First-principles data

With ωB97M-V/SMD//B3LYP-D4, we obtain for TS1 for OH⁻ cleavage of the Si-O bond in Si(CH3)(OH)2-OSiH3, a cluster model of low-k organosilicate glass, in water (4 further explicit waters, etchant at 1 mol/L, associative path; at this point: Si-O forms) a WBI(Si–O_leaving) of 0.63, an IAO-derived charge of the silicon center of 1.78 e, an intrinsic atomic orbital (IAO) charge of the departing oxygen of -1.03 e and a Si-O WBO (bond being formed) of 0.22.
Calculations on the first intermediate in the aqueous cleavage of the Si-O bond of Si(OH)3-OC(O)CH3 (a cluster model of deposited SiO2) by water (helped by H3PO4) (3 further explicit waters, etchant at 1 mol/L, associative path; at this point: adduct) with ωB97M-V/SMD//B3LYP-D4 yield a WBI(Si–O_leaving) of 0.49, an IAO-derived charge of the silicon center of 1.88 e and an intrinsic atomic orbital (IAO) charge of the departing oxygen of -0.64 e.
With ωB97M-V/SMD//B3LYP-D4, we obtain for the first transition state in the aqueous cleavage of the Si-O bond of Si(C(CH3)3)(OH)2-OSiH3 (a cluster model of a low-k film or a silane's monolayer) by acid hydrolysis with H3O⁺ (3 further explicit waters, etchant at 1 mol/L, associative path; at this point: Si-O forms and 2 H transfers) a WBI(Si–O_leaving) of 0.47, an IAO-derived charge of the silicon center of 1.76 e, an intrinsic atomic orbital (IAO) charge of the departing oxygen of -0.86 e and a Si-O WBO (bond being formed) of 0.32.
With ωB97M-V/SMD//B3LYP-D4, we obtain for the second transition state in the aqueous cleavage of the Si-O bond of Si(OH)F2-OH by HF2⁻ with NH4⁺ (3 further explicit waters, etchant at 1 mol/L, its parts already together, associative path; at this point: H transfer) a WBI(Si–O_leaving) of 0.60, an IAO-derived charge of the silicon center of 2.02 e and an intrinsic atomic orbital (IAO) charge of the departing oxygen of -0.78 e.
With ωB97M-V/SMD//B3LYP-D4, we obtain for the intermediate in the aqueous cleavage of the Si-O bond of Si(SiH3)3-OH (a cluster model of silicon) by OH⁻ (3 further explicit waters, etchant at 1 mol/L, associative path; at this point: adduct) a WBI(Si–O_leaving) of 0.68, an IAO-derived charge of the silicon center of 0.78 e and an intrinsic atomic orbital (IAO) charge of the departing oxygen of -0.92 e.
Calculations on the second transition state in the aqueous cleavage of the Si-O bond of Si(CH2OH)(OH)2-OSiH3 (a cluster model of a low-k film or a silane's monolayer) by H3PO4 (3 further explicit waters, etchant at 1 mol/L, associative path; at this point: H transfer) with ωB97M-V/SMD//B3LYP-D4 yield a WBI(Si–O_leaving) of 0.45, an IAO-derived charge of the silicon center of 1.74 e and an intrinsic atomic orbital (IAO) charge of the departing oxygen of -0.94 e.
Calculations on the second intermediate in the aqueous cleavage of the Si-O bond of SiF3-OAl(OH)3⁻ (a cluster model of a silicate of Al) by F⁻ (3 further explicit waters, etchant at 1 mol/L, associative path; at this point: adduct) with ωB97M-V/SMD//B3LYP-D4 (remark: continuum solvation is poor at so high a charge) yield a WBI(Si–O_leaving) of 0.64, an IAO-derived charge of the silicon center of 1.96 e and an intrinsic atomic orbital (IAO) charge of the departing oxygen of -1.08 e.
Calculations on the first intermediate in the aqueous cleavage of the Si-O bond of Si-OH at a corner of the cage Si4O6, whose other corners bear H (a cluster model of SiO2) by OH⁻ (3 further explicit waters, etchant at 1 mol/L, associative path; at this point: adduct) with ωB97M-V/SMD//B3LYP-D4 yield a WBI(Si–O_leaving) of 0.59, an IAO-derived charge of the silicon center of 1.84 e and an intrinsic atomic orbital (IAO) charge of the departing oxygen of -0.90 e.
Calculations on the third intermediate in the aqueous cleavage of the Si-O bond of SiF3-OSiH3 (a cluster model of SiO2) by NH2OH (by its O) (3 further explicit waters, etchant at 1 mol/L, associative path; at this point: adduct) with ωB97M-V/SMD//B3LYP-D4 yield a WBI(Si–O_leaving) of 0.57, an IAO-derived charge of the silicon center of 1.94 e and an intrinsic atomic orbital (IAO) charge of the departing oxygen of -1.03 e.
Calculations on the second TS in the Si-O bond-breaking reaction of the SiO2 model cluster Si(OH)2F-OSiH3 with OH⁻(aq) (6 further explicit waters, etchant at 1 mol/L, associative path; at this point: H transfer) with ωB97M-V/SMD//B3LYP-D4 yield a WBI(Si–O_leaving) of 0.67, an IAO-derived charge of the silicon center of 1.89 e and an intrinsic atomic orbital (IAO) charge of the departing oxygen of -1.03 e.
Calculations on the intermediate in the aqueous cleavage of the Si-O bond of Si(OSiH3)2(CH3)-OSiH3 (a cluster model of a low-k organosilicate) by water (helped by acetic acid) (3 further explicit waters, etchant at 1 mol/L, associative path; at this point: adduct) with ωB97M-V/SMD//B3LYP-D4 yield a WBI(Si–O_leaving) of 0.57, an IAO-derived charge of the silicon center of 1.77 e and an intrinsic atomic orbital (IAO) charge of the departing oxygen of -1.02 e.
Calculations on the second intermediate in the aqueous cleavage of the Si-O bond of SiF3-OAl(OH)2(H2O) (a cluster model of a silicate of Al) by HF2⁻ (3 further explicit waters, etchant at 1 mol/L, associative path; at this point: adduct) with ωB97M-V/SMD//B3LYP-D4 yield a WBI(Si–O_leaving) of 0.60, an IAO-derived charge of the silicon center of 2.07 e and an intrinsic atomic orbital (IAO) charge of the departing oxygen of -0.89 e.